Compound & Symmetry & System & Method & Remark & Result & lab value \\
\hline
Cs$_3$ClBr$_2$ & P$\bar{3}$m1 & neutral bromine-on-chlorine antisite, 24-atom supercell & HSE06 & - & calculated widest gap near the Fermi level 5.571 eV; calculated gap between filled and empty levels 5.571 eV & - \\
BaSrBiSbO$_6$ & R3 & - & r²SCAN+rVV10 & - & calculated widest gap near the Fermi level 2.554 eV; calculated gap between filled and empty levels 2.554 eV & - \\
Li2PbSnS2Se2 & C2 & - & HSE12 & - & calculated widest gap near the Fermi level 2.811 eV; calculated gap between filled and empty levels 2.811 eV & - \\
In3Ga2P2Sb3 & C2 & Pb substituting for In (site 1 of 2), 1 in 9 & HSE06 & - & calculated widest gap near the Fermi level 0.391 eV; calculated gap between filled and empty levels 0.000 eV & - \\
MgLa2ZrO6 & P21/c & Sc substituting for Zr, 1 in 4 & RS-DDH & doubtful: the k-mesh, or the interpolation on it, may be too coarse & calculated widest gap near the Fermi level 5.607 eV; calculated gap between filled and empty levels 0.782 eV & - \\
Cs2WO2F4 & C2/m & S substituting for O, 1 in 8 & r²SCAN+D3(BJ) & - & calculated widest gap near the Fermi level 2.266 eV; calculated gap between filled and empty levels 2.266 eV & - \\
HgZn2SSe2 & Pm & - & TASK & - & calculated widest gap near the Fermi level 1.425 eV; calculated gap between filled and empty levels 1.425 eV & - \\
Al$_3$PAs$_2$ & P6$_3$mc & substitutional silicon impurity at the arsenic site (site 1 of 2), sublattice concentration 1/16 & HSE06 & - & calculated widest gap near the Fermi level 1.825 eV; calculated gap between filled and empty levels 0.000 eV & - \\
α-K$_3$NiO$_2$ & - & neutral missing nickel atom, 24-atom supercell & r²SCAN & - & calculated widest gap near the Fermi level 0.582 eV; calculated gap between filled and empty levels 0.000 eV & - \\
ordered Ga$_{0.25}$Al$_{0.75}$P$_{0.25}$As$_{0.75}$ & Pmm2 & - & HSE06 & - & calculated widest gap near the Fermi level 2.034 eV; calculated gap between filled and empty levels 2.034 eV & - \\
zircon-type bismuth vanadate & - & substitutional yttrium impurity at the bismuth site, sublattice concentration 1/6 & HSE06 & - & calculated widest gap near the Fermi level 3.717 eV; calculated gap between filled and empty levels 3.717 eV & - \\
ordered MgPbSe$_{1.5}$Te$_{0.5}$ & P1 & - & mTASK & - & calculated widest gap near the Fermi level 2.196 eV; calculated gap between filled and empty levels 2.196 eV & - \\
Ga$_2$AlP$_2$As & Pmm2 & substitutional germanium impurity at the aluminum site (next to 2 As and 2 P), sublattice concentration 1/4 & HSE06 & - & calculated widest gap near the Fermi level 1.387 eV; calculated gap between filled and empty levels 0.000 eV & - \\
cubic copper nitride & - & substitutional sodium impurity at the copper site, sublattice concentration 1/24 & HSE06 & - & calculated widest gap near the Fermi level 0.977 eV; calculated gap between filled and empty levels 0.977 eV & undoped Cu3N (Pm-3m): band gap = 1.75 eV \\
InAsS$_3$ & Pnma & substitutional silicon impurity at the arsenic site, sublattice concentration 1/8 & DD-RSH-CAM & doubtful: the cells may be in different spin or electronic states, so their differences needn't come from the stated change & calculated widest gap near the Fermi level 0.824 eV; net spin moment of the cell 0.000 μB; largest spin moment on one atom 0.078 μB & - \\
CdZn$_5$S$_5$Se & Cm & neutral selenium-on-sulfur antisite (site 3 of 5), 36-atom supercell & HISS & - & calculated widest gap near the Fermi level 2.974 eV; calculated gap between filled and empty levels 2.974 eV & - \\